Relaxed structures from a DFT study of these cases:
- Al on Ga's site with added F near the interface of amorphous HfO2 on amorphous InGaZnO4
- Al on Ga's site near the interface of amorphous HfO2 on amorphous InGaZnO4

They can include metastable forms and reference structures, such as a clean host or a free molecule. Learned potentials proposed many of the starting structures, and made any amorphous part.

A periodic cell (AlFGa19Hf40In20O160Zn20, charge +1), relaxed in r2SCAN:
261
Lattice="11 0 0 0 11 0 0 0 26.3517" pbc="T T T"
O 7.851 1.03 0.087
O 6.055 8.395 0.118
In 1.722 9.314 0.237
O 4.395 5.71 0.438
O 5.183 0.093 0.464
Ga 0.884 4.35 0.72
O 3.439 8.265 0.669
In 9.517 2.186 0.886
O 10.382 5.605 0.898
Zn 5.224 2.038 0.99
O 0.204 7.973 1.128
Zn 6.983 7.511 1.607
O 7.608 9.787 1.56
O 7.182 5.431 1.7
In 4.839 9.571 1.815
In 1.883 1.058 1.905
In 9.705 9.582 1.859
O 0.757 10.304 1.858
O 0.769 2.865 1.998
O 1.855 5.385 1.988
Zn 7.254 0.612 2.051
O 3.664 2.168 2.199
Ga 9.002 5.52 2.243
In 3.651 6.609 2.216
O 6.638 2.434 2.344
O 8.782 7.47 2.303
Ga 0.662 6.786 2.48
O 9.243 0.858 2.639
O 9.228 3.671 2.65
O 5.367 7.763 2.794
O 3.218 10.464 2.832
Zn 2.956 3.786 2.913
Zn 6.198 4.216 2.925
O 1.994 7.845 3.138
O 5.867 10.896 3.39
O 4.514 4.895 3.48
O 10.459 5.949 3.643
Ga 1.64 9.636 3.585
Zn 4.231 0.953 3.715
In 0.109 3.861 3.8
Zn 8.172 2.458 3.872
O 10.319 9.306 3.927
O 1.229 0.633 4.1
O 7.663 6 4.529
In 9.123 7.62 4.529
In 10.199 0.381 4.603
O 1.999 4.019 4.598
In 5.792 7.204 4.771
Ga 6.841 10.401 4.848
O 6.766 3.28 5.027
O 3.683 6.852 4.962
O 7.29 8.672 4.989
O 8.172 0.699 5.232
O 10.178 2.647 5.188
O 3.743 1.738 5.397
O 2.108 9.473 5.441
In 3.637 4.842 5.58
Ga 7.26 4.824 5.888
In 2.033 0.629 6.106
Zn 5.432 2.17 6.062
Ga 3.01 8.038 6.147
O 5.98 0.095 6.344
O 5.641 5.618 6.332
O 9.908 7.537 6.483
O 10.973 10.747 6.505
O 4.763 8.479 6.765
Zn 0.39 8.812 6.793
Ga 10.615 3.071 6.936
Ga 7.744 0.982 7.095
O 0.077 4.782 7.405
O 8.348 4.875 7.374
O 1.809 7.459 7.391
Ga 4.894 10.154 7.51
O 0.989 1.944 7.592
O 3.284 4.584 7.61
Ga 9.752 6.103 7.579
O 6.446 2.25 7.721
O 9.183 2.174 7.771
Zn 5.562 6.957 7.763
O 3.169 10.765 7.755
Zn 1.716 5.656 8.127
O 8.48 10.594 8.051
In 10.416 0.399 8.457
O 7.245 7.234 8.663
O 0.631 9.549 8.848
In 7.804 3.488 8.933
O 5.793 10.445 9.078
Zn 1.968 2.348 9.157
In 7.631 9.155 9.227
Ga 4.178 4.602 9.314
O 4.542 6.514 9.343
O 10.28 6.644 9.313
Ga 2.391 10.059 9.308
Zn 5.487 1.484 9.395
O 3.904 2.72 9.517
O 6.102 4.495 10.015
O 2.426 5.473 10.113
Ga 10.938 8.3 10.05
O 3.657 8.997 10.109
O 2.057 0.523 10.311
O 7.166 1.967 10.278
O 10.105 0.937 10.423
O 9.008 3.97 10.602
In 6.375 6.606 10.574
Ga 3.157 7.225 10.625
O 9.315 9.015 10.55
Ga 9.65 5.688 10.783
O 1.354 2.874 10.919
O 6.536 8.754 11.036
Ga 5.052 9.919 11.038
O 1.351 7.835 11.101
O 4.979 0.78 11.169
In 8.318 0.669 11.369
Zn 0.593 0.396 11.603
In 3.3 1.933 11.552
Ga 1.741 4.506 11.649
O 8.227 6.46 11.635
Zn 6.797 3.377 11.722
O 0.003 5.192 11.911
O 4.599 6.901 11.982
O 3.548 4.029 12.086
In 9.95 3.207 12.422
In 8.809 8.472 12.57
O 0.107 9.79 12.603
F 2.686 9.196 12.711
O 7.942 2.174 12.886
Ga 4.478 5.32 12.922
O 5.064 10.012 12.938
Al 1.145 8.329 12.997
O 8.144 10.502 13.024
O 6.211 4.592 13.14
O 10.816 1.497 13.166
O 2.707 1.063 13.32
O 10.523 7.43 13.332
O 2.047 6.657 13.437
Zn 5.707 8.326 13.42
O 1.205 3.879 13.577
Zn 7.836 5.801 13.703
O 7.382 7.658 13.853
O 9.419 4.571 13.978
Zn 10.264 10.701 14.01
Hf 0.262 5.709 14.133
Zn 3.538 10.409 14.056
Hf 1.433 2.088 14.463
Hf 7.416 0.947 14.615
O 4.268 5.496 14.756
O 1.581 8.647 14.896
O 5.642 2.24 15.049
O 4.705 8.243 15.152
Hf 2.958 7.126 15.278
Hf 5.699 4.223 15.375
O 8.945 10.872 15.428
O 0.659 0.296 15.529
O 8.416 2.35 15.714
O 7.365 5.214 15.66
O 6.105 10.84 15.768
O 2.87 2.581 15.85
O 0.076 2.787 15.912
O 1.67 5.608 15.86
O 10.213 6.011 15.903
O 3.385 10.681 15.967
Hf 9.204 4.257 16.176
Hf 4.508 1.245 16.5
Hf 9.991 1.156 16.589
Hf 5.796 9.024 16.716
Hf 1.251 9.679 16.696
O 7.485 8.071 16.921
O 2.404 7.825 17.184
O 10.767 8.238 17.203
O 5.415 4.26 17.317
Hf 0.591 6.395 17.449
Hf 1.761 3.357 17.463
O 10.878 4.33 17.645
O 5.041 7.381 17.806
O 10.448 10.598 17.849
O 8.308 4.628 17.948
O 5.817 1.444 18.041
Hf 6.745 6.087 18.112
Hf 9.008 8.758 18.157
O 9.321 2.001 18.308
O 3.459 2.282 18.261
O 2.287 10.272 18.299
O 5.11 9.877 18.505
O 1.015 1.973 18.636
O 2.103 5.13 18.571
O 7.95 10.421 18.601
Hf 3.507 8.495 18.986
Hf 5.202 3.211 19.134
O 8.09 7.172 19.185
Hf 9.82 3.808 19.309
O 10.575 6.092 19.329
Hf 9.628 0.448 19.649
Hf 2.53 0.834 19.657
O 5.82 5.296 19.67
O 1.636 7.771 19.701
Hf 6.29 0.232 19.753
O 9.941 8.867 20.01
O 6.819 2.489 20.155
O 4.532 1.25 20.366
Hf 1.377 5.757 20.381
O 8.611 4.79 20.545
O 0.473 0.162 20.604
O 4.254 7.585 20.63
O 2.958 9.914 20.603
O 0.421 4.021 20.733
O 9.651 2.229 20.78
O 4.156 3.82 20.777
Hf 9.248 6.711 20.901
O 8.083 0.182 20.957
Hf 0.768 9.112 21.046
O 2.249 1.981 21.377
O 5.962 9.905 21.438
Hf 4.672 5.711 21.566
Hf 7.534 3.513 21.722
O 0.151 7.011 21.766
Hf 0.362 2.232 21.871
O 7.875 7.821 21.86
O 2.549 5.929 21.99
Hf 4.159 9.206 22.232
Hf 4.105 2.32 22.3
O 6.507 5.184 22.273
Hf 7.886 9.772 22.403
O 2.062 8.681 22.609
O 10.041 9.546 22.588
O 4.011 0.208 22.828
O 6.146 2.405 22.873
O 8.955 5.649 22.874
O 5.074 7.367 23.08
O 4.141 4.275 23.197
O 8.682 2.9 23.281
Hf 1.52 6.95 23.45
O 0.591 0.806 23.459
O 0.385 3.389 23.522
Hf 7.243 6.707 23.547
O 8.492 0.108 24.041
O 7.239 8.746 24.125
O 3.247 2.11 24.284
Hf 9.68 4.416 24.356
Hf 10.385 10.415 24.385
O 3.952 9.254 24.505
O 6.101 0.296 24.561
Hf 7.275 1.995 24.58
O 0.086 6.018 24.614
O 2.949 6.326 24.711
Hf 4.103 0.232 24.855
O 5.875 5.819 24.878
O 0.591 8.63 24.896
Hf 1.187 2.063 25.003
Hf 3.997 4.34 25.157
O 8.469 6.328 25.278
Hf 4.571 7.414 25.307
O 5.567 3.056 25.715
O 8.239 3.579 25.651
Hf 7.253 10.015 25.78
O 10.771 0.818 25.931
O 10.748 3.356 25.932
Hf 10.14 7.267 25.88
O 9.281 9.251 25.934
O 2.264 3.683 26.01
O 2.369 0.382 26.111
Zn 6.861 4.843 26.245

A periodic cell (AlFGa19Hf40In20O160Zn20, charge +1), relaxed in r2SCAN:
261
Lattice="11 0 0 0 11 0 0 0 26.3517" pbc="T T T"
O 7.877 1.029 0.03
O 6.06 8.394 0.074
In 1.719 9.324 0.217
O 4.37 5.715 0.434
O 5.176 0.088 0.461
Ga 0.874 4.347 0.716
O 3.434 8.275 0.668
In 9.515 2.174 0.878
O 10.383 5.611 0.882
Zn 5.233 2.029 0.986
O 0.21 7.981 1.105
O 7.627 9.775 1.515
Zn 6.991 7.52 1.58
O 7.188 5.441 1.679
In 4.839 9.573 1.816
In 9.7 9.582 1.846
O 0.75 10.309 1.839
In 1.891 1.053 1.907
Zn 7.263 0.596 2.045
O 0.771 2.857 1.987
O 1.845 5.378 1.986
O 3.669 2.163 2.191
Ga 8.998 5.527 2.235
In 3.641 6.609 2.213
O 6.64 2.432 2.328
O 8.799 7.474 2.293
Ga 0.653 6.785 2.458
O 9.254 0.867 2.63
O 9.236 3.677 2.637
O 5.372 7.759 2.77
O 3.209 10.455 2.832
Zn 2.952 3.781 2.893
Zn 6.191 4.217 2.871
O 1.984 7.837 3.131
O 5.859 10.87 3.393
O 4.516 4.887 3.456
O 10.467 5.949 3.638
Ga 1.619 9.626 3.571
Zn 4.244 0.948 3.702
Zn 8.149 2.46 3.82
In 0.115 3.868 3.784
O 10.347 9.317 3.916
O 1.24 0.635 4.086
O 7.687 6.008 4.507
In 9.143 7.626 4.507
In 10.207 0.404 4.577
O 2.007 4.011 4.589
In 5.814 7.201 4.738
Ga 6.858 10.399 4.834
O 3.699 6.835 4.936
O 6.794 3.284 5.016
O 7.311 8.671 4.988
O 8.189 0.698 5.221
O 10.222 2.646 5.187
O 3.761 1.747 5.381
O 2.084 9.452 5.437
In 3.669 4.818 5.542
Ga 7.291 4.829 5.863
Zn 5.448 2.188 6.048
In 2.042 0.651 6.075
Ga 3.021 8.022 6.114
O 6.005 0.108 6.33
O 5.666 5.617 6.305
O 9.935 7.553 6.468
O 10.981 10.764 6.481
O 4.776 8.486 6.712
Zn 0.422 8.819 6.744
Ga 10.659 3.074 6.927
Ga 7.757 1.014 7.071
O 0.106 4.785 7.403
O 8.369 4.925 7.364
O 1.843 7.442 7.387
Ga 4.897 10.161 7.447
O 1.026 1.947 7.607
O 3.311 4.495 7.57
Ga 9.804 6.119 7.562
O 6.472 2.275 7.692
Zn 5.583 6.969 7.714
O 3.177 10.773 7.702
O 9.208 2.199 7.753
Zn 1.772 5.62 8.069
O 8.47 10.649 8.094
In 10.438 0.415 8.411
O 7.217 7.269 8.689
O 0.642 9.55 8.82
In 7.812 3.509 8.888
O 5.765 10.422 9.042
Zn 2.028 2.305 9.182
Ga 4.223 4.563 9.249
O 4.519 6.471 9.234
In 7.642 9.173 9.228
Ga 2.4 10.047 9.236
O 10.317 6.68 9.309
Zn 5.498 1.442 9.43
O 3.95 2.705 9.582
O 6.123 4.519 9.986
O 3.639 8.928 9.998
O 2.413 5.411 10.088
Ga 10.98 8.329 10.055
O 2.183 0.495 10.296
O 7.164 2.007 10.255
O 10.177 0.966 10.37
Ga 3.16 7.148 10.533
O 9.351 9.037 10.547
O 9.022 3.989 10.58
In 6.33 6.633 10.572
Ga 9.655 5.71 10.752
Ga 5.021 9.866 10.87
O 1.366 2.786 10.967
O 1.43 7.931 11.137
O 6.529 8.803 11.072
In 8.367 0.708 11.25
O 5.047 0.632 11.327
Zn 0.674 0.545 11.564
In 3.405 1.868 11.598
Ga 1.741 4.447 11.628
O 8.218 6.468 11.597
Zn 6.822 3.438 11.659
O 4.532 6.776 11.835
O 0.033 5.247 11.885
O 3.506 3.955 12.185
In 9.954 3.27 12.416
In 8.702 8.459 12.496
O 0.353 9.907 12.584
F 4.219 9.355 12.7
O 7.967 2.213 12.826
Ga 4.487 5.296 12.882
O 8.23 10.538 12.891
Al 1.088 8.327 12.971
O 6.212 4.582 13.122
O 10.787 1.549 13.159
O 2.671 1.025 13.357
O 2.023 6.758 13.438
O 10.499 7.53 13.356
O 1.15 3.909 13.595
Zn 7.78 5.833 13.705
O 7.352 7.697 13.823
Zn 5.791 8.659 13.84
Zn 10.222 10.715 13.88
O 9.408 4.632 13.953
Hf 0.261 5.751 14.125
Zn 3.304 10.403 14.237
Hf 7.392 1.059 14.443
O 5.716 10.69 14.373
Hf 1.383 2.111 14.469
O 1.932 8.921 14.635
O 4.304 5.597 14.715
O 5.611 2.284 15.063
Hf 3.036 7.2 15.247
O 8.844 10.919 15.289
Hf 5.679 4.259 15.384
O 4.745 8.348 15.44
O 0.575 0.306 15.501
O 8.37 2.402 15.667
O 7.359 5.2 15.652
O 1.669 5.731 15.802
O 6.016 10.854 15.824
O 2.805 2.686 15.86
O 0.025 2.783 15.922
O 10.213 6.016 15.898
O 3.245 10.852 16.129
Hf 9.196 4.272 16.153
Hf 9.876 1.151 16.512
Hf 4.41 1.382 16.551
Hf 1.271 9.748 16.691
O 7.517 7.766 16.923
O 2.397 7.896 17.113
O 10.791 8.26 17.092
Hf 5.947 8.987 17.07
O 5.378 4.255 17.321
Hf 0.601 6.423 17.431
Hf 1.698 3.337 17.512
O 10.858 4.34 17.654
O 10.275 10.577 17.754
O 8.303 4.572 17.944
O 5.799 1.456 18.015
O 5.104 7.411 18.01
Hf 6.792 6.035 18.138
Hf 8.994 8.665 18.115
O 9.257 1.926 18.288
O 3.412 2.289 18.281
O 7.493 10.042 18.257
O 2.072 10.259 18.386
O 2.087 5.139 18.547
O 4.897 9.954 18.595
O 0.942 1.955 18.69
Hf 3.469 8.486 19.039
Hf 5.198 3.218 19.173
O 8.11 7.138 19.249
Hf 9.79 3.705 19.281
O 10.561 6.161 19.306
Hf 9.809 0.389 19.634
Hf 6.247 0.222 19.697
Hf 2.536 0.816 19.709
O 5.828 5.247 19.701
O 1.616 7.753 19.682
O 9.973 9.077 19.888
O 6.81 2.478 20.172
O 4.528 1.26 20.371
Hf 1.348 5.753 20.367
O 8.617 4.712 20.524
O 2.948 9.906 20.623
O 8.116 0.027 20.666
O 0.559 0.177 20.659
O 0.372 4.034 20.708
O 4.223 7.586 20.676
O 9.696 2.145 20.765
O 4.132 3.823 20.791
Hf 9.238 6.602 20.936
Hf 0.771 9.106 21.054
O 2.254 2.016 21.375
O 5.974 9.939 21.448
Hf 4.646 5.71 21.585
Hf 7.484 3.539 21.745
O 0.129 7.029 21.744
O 7.924 7.817 21.845
Hf 0.37 2.251 21.887
O 2.513 5.91 21.979
Hf 4.1 2.327 22.325
O 6.492 5.216 22.275
Hf 4.165 9.214 22.267
Hf 7.898 9.771 22.325
O 10.085 9.569 22.519
O 2.07 8.666 22.602
O 4 0.215 22.835
O 6.131 2.407 22.874
O 8.931 5.619 22.855
O 5.082 7.39 23.096
O 4.138 4.287 23.207
O 8.679 2.906 23.254
O 0.605 0.821 23.449
O 0.386 3.408 23.526
Hf 1.514 6.944 23.453
Hf 7.23 6.734 23.56
O 8.502 0.128 23.934
O 7.267 8.776 24.068
O 3.249 2.118 24.291
Hf 10.376 10.425 24.348
Hf 9.674 4.413 24.356
O 3.94 9.261 24.51
O 6.105 0.298 24.557
Hf 7.289 1.986 24.576
O 0.069 6.019 24.594
O 2.937 6.329 24.697
Hf 4.109 0.238 24.865
O 5.879 5.829 24.879
O 0.592 8.628 24.868
Hf 1.19 2.058 25.009
Hf 3.997 4.344 25.176
O 8.47 6.346 25.255
Hf 4.562 7.41 25.323
O 8.236 3.586 25.632
O 5.565 3.056 25.713
Hf 7.258 10.012 25.763
O 10.769 0.801 25.901
O 10.74 3.344 25.929
Hf 10.14 7.281 25.862
O 9.285 9.258 25.875
O 2.255 3.688 26.006
O 2.367 0.395 26.107
Zn 6.86 4.84 26.233

A periodic cell (AlFGa19Hf40In20O160Zn20, net moment 1 μB), relaxed in r2SCAN:
261
Lattice="11 0 0 0 11 0 0 0 26.3517" pbc="T T T"
O 7.875 1.052 0.057
O 6.05 8.401 0.106
In 1.728 9.315 0.227
O 4.386 5.708 0.437
O 5.19 0.089 0.462
Ga 0.874 4.344 0.712
O 3.438 8.265 0.67
In 9.537 2.164 0.882
O 10.386 5.605 0.885
Zn 5.24 2.028 0.986
O 0.211 7.969 1.119
O 7.632 9.78 1.532
Zn 6.981 7.501 1.586
O 7.187 5.431 1.677
In 4.848 9.563 1.81
O 0.75 10.299 1.847
In 1.888 1.047 1.888
In 9.7 9.563 1.851
O 0.76 2.848 1.981
O 1.847 5.368 1.99
Zn 7.27 0.603 2.053
O 3.662 2.158 2.183
Ga 9 5.517 2.226
In 3.645 6.599 2.206
O 8.788 7.458 2.302
O 6.619 2.424 2.362
Ga 0.656 6.776 2.469
O 9.257 0.869 2.644
O 9.23 3.67 2.633
O 5.366 7.747 2.786
O 3.212 10.452 2.821
Zn 2.952 3.775 2.891
Zn 6.192 4.218 2.875
O 1.989 7.831 3.134
O 5.854 10.86 3.388
O 4.515 4.87 3.466
O 10.465 5.937 3.641
Ga 1.631 9.624 3.566
Zn 4.244 0.947 3.693
Zn 8.153 2.457 3.836
In 0.107 3.852 3.783
O 10.328 9.297 3.922
O 1.233 0.625 4.085
O 7.67 5.984 4.524
In 9.124 7.605 4.509
In 10.199 0.382 4.578
O 1.997 3.988 4.584
In 5.794 7.18 4.754
Ga 6.854 10.38 4.823
O 3.678 6.801 4.934
O 6.796 3.262 5.044
O 7.295 8.651 4.991
O 8.181 0.671 5.229
O 10.188 2.634 5.177
O 3.754 1.743 5.376
O 2.082 9.441 5.431
In 3.656 4.789 5.552
Ga 7.275 4.812 5.888
Zn 5.444 2.166 6.047
In 2.031 0.642 6.069
Ga 2.992 7.991 6.1
O 5.981 0.089 6.307
O 5.651 5.605 6.323
O 9.905 7.523 6.472
O 10.969 10.746 6.482
O 4.755 8.448 6.701
Zn 0.39 8.797 6.741
Ga 10.624 3.048 6.922
Ga 7.743 0.974 7.079
O 0.088 4.758 7.38
O 8.342 4.896 7.396
O 1.808 7.409 7.361
Ga 4.874 10.131 7.409
O 1.002 1.932 7.582
O 3.295 4.48 7.577
Ga 9.785 6.085 7.564
O 6.457 2.233 7.706
Zn 5.562 6.949 7.744
O 3.166 10.761 7.691
O 9.184 2.169 7.762
Zn 1.749 5.596 8.078
O 8.459 10.592 8.074
In 10.412 0.382 8.423
O 7.182 7.263 8.738
O 0.6 9.502 8.792
In 7.785 3.469 8.927
O 5.781 10.39 8.987
Zn 1.998 2.299 9.153
Ga 2.345 10.027 9.21
Ga 4.192 4.548 9.28
O 4.51 6.445 9.261
O 10.294 6.628 9.307
In 7.658 9.149 9.281
Zn 5.47 1.437 9.408
O 3.928 2.681 9.559
O 3.61 8.894 9.902
O 6.104 4.489 10.01
Ga 10.976 8.27 10.046
O 2.392 5.387 10.075
O 2.098 0.482 10.242
O 7.112 1.961 10.29
O 10.119 0.926 10.375
Ga 3.138 7.131 10.542
O 8.983 3.959 10.614
In 6.32 6.603 10.622
O 9.355 8.99 10.557
Ga 4.987 9.849 10.69
Ga 9.634 5.676 10.768
O 1.375 2.781 10.939
O 1.425 7.881 11.094
O 6.428 8.807 11.132
O 4.917 0.558 11.252
In 8.336 0.706 11.334
Zn 0.631 0.518 11.563
In 3.345 1.875 11.566
Ga 1.723 4.431 11.639
O 8.226 6.485 11.612
Zn 6.771 3.411 11.712
O 0.01 5.209 11.893
O 4.522 6.813 11.853
O 3.529 3.986 12.129
In 9.872 3.264 12.492
In 8.913 8.445 12.573
O 0.323 9.892 12.592
F 3.065 9.23 12.693
O 7.899 2.183 12.87
Ga 4.426 5.34 12.927
O 8.288 10.488 12.945
Al 1.315 8.42 12.978
O 10.787 1.558 13.149
O 6.19 4.633 13.129
O 2.679 1.077 13.342
O 10.651 7.525 13.323
O 2.122 6.734 13.445
O 1.191 3.922 13.591
Zn 5.99 8.827 13.636
Zn 7.768 5.864 13.72
O 5.586 10.726 13.711
O 7.459 7.742 13.843
Zn 10.253 10.732 13.925
O 9.402 4.668 13.975
Hf 0.31 5.777 14.126
Zn 3.576 10.511 14.146
Hf 7.307 0.938 14.543
Hf 1.399 2.119 14.475
O 4.298 5.563 14.766
O 1.74 8.792 14.838
O 5.593 2.276 15.069
O 4.76 8.384 15.174
Hf 3.039 7.22 15.28
O 8.871 10.897 15.348
Hf 5.704 4.256 15.383
O 0.603 0.334 15.503
O 8.35 2.399 15.668
O 7.354 5.267 15.677
O 1.692 5.719 15.827
O 2.814 2.636 15.872
O 0.003 2.806 15.892
O 10.232 6.042 15.889
O 6.107 10.896 15.935
O 3.335 10.786 16.052
Hf 9.205 4.28 16.152
Hf 9.897 1.17 16.524
Hf 4.484 1.329 16.561
Hf 1.284 9.756 16.681
Hf 5.813 9.017 16.837
O 7.503 8.057 16.93
O 2.427 7.895 17.173
O 10.798 8.283 17.16
O 5.399 4.254 17.317
Hf 0.61 6.439 17.428
Hf 1.746 3.375 17.502
O 10.89 4.364 17.625
O 5.048 7.383 17.828
O 10.417 10.633 17.805
O 8.32 4.639 17.934
O 5.821 1.472 18.072
Hf 6.764 6.094 18.11
Hf 9.032 8.773 18.145
O 9.302 2.017 18.274
O 3.451 2.306 18.283
O 2.235 10.301 18.34
O 2.11 5.161 18.562
O 5.088 9.896 18.578
O 7.927 10.411 18.576
O 1.001 2.023 18.7
Hf 3.491 8.524 19.015
Hf 5.212 3.236 19.16
O 8.099 7.186 19.186
Hf 9.823 3.812 19.282
O 10.579 6.127 19.309
Hf 9.639 0.466 19.618
Hf 2.529 0.855 19.69
O 5.827 5.302 19.665
O 1.631 7.791 19.703
Hf 6.29 0.256 19.77
O 9.955 8.913 19.983
O 6.826 2.515 20.177
O 4.535 1.277 20.389
Hf 1.371 5.78 20.375
O 8.614 4.796 20.516
O 0.472 0.185 20.607
O 4.249 7.603 20.642
O 2.956 9.936 20.623
O 9.659 2.241 20.746
O 0.409 4.052 20.732
O 4.147 3.843 20.786
O 8.102 0.182 20.932
Hf 9.249 6.703 20.892
Hf 0.759 9.138 21.055
O 2.248 2.005 21.4
O 5.974 9.926 21.46
Hf 4.667 5.73 21.572
Hf 7.55 3.547 21.734
O 0.144 7.023 21.759
Hf 0.354 2.254 21.864
O 7.898 7.829 21.858
O 2.545 5.94 21.984
Hf 4.114 2.34 22.315
O 6.504 5.209 22.264
Hf 4.162 9.225 22.25
Hf 7.891 9.78 22.392
O 2.065 8.69 22.608
O 10.071 9.55 22.571
O 4.013 0.224 22.839
O 6.158 2.431 22.877
O 8.941 5.622 22.855
O 5.077 7.387 23.083
O 4.144 4.293 23.206
O 8.719 2.883 23.258
O 0.591 0.821 23.446
Hf 1.524 6.959 23.447
O 0.403 3.404 23.518
Hf 7.242 6.719 23.549
O 8.509 0.112 24.014
O 7.25 8.758 24.116
O 3.258 2.124 24.297
Hf 9.684 4.421 24.342
Hf 10.394 10.419 24.372
O 3.954 9.264 24.509
O 6.116 0.304 24.558
Hf 7.306 1.992 24.568
O 0.088 6.02 24.599
O 2.946 6.338 24.706
Hf 4.119 0.242 24.861
O 5.885 5.835 24.874
O 0.603 8.629 24.885
Hf 1.195 2.067 24.991
Hf 3.998 4.346 25.169
O 8.482 6.35 25.258
Hf 4.575 7.415 25.308
O 8.233 3.603 25.608
O 5.568 3.065 25.723
Hf 7.264 10.022 25.783
O 10.792 0.809 25.921
O 10.741 3.346 25.921
Hf 10.149 7.274 25.864
O 9.296 9.253 25.907
O 2.257 3.69 26.006
O 2.377 0.382 26.107
Zn 6.848 4.83 26.231
